At the r2SCAN level, manganese substituting for bismuth in ferroelectric strontium bismuth tantalum oxide shows a shortest Mn–O bond length, q = 0 of 1.87 angstrom, an off-center displacement of Mn (charge state 0) of 1.25 angstrom, a shortest Mn–O bond length, q = -1 of 2.06 angstrom and an off-center displacement of Mn (charge state -1) of 0.33 angstrom. At the HSE06 level, interstitial Mn in α-SnO (P4/nmm) shows a shortest Mn–O bond length, q = +2 of 2.11 angstrom, a shortest Mn–O bond length, q = +1 of 1.88 angstrom and a shortest Mn–O bond length, q = 0 of 2.04 angstrom.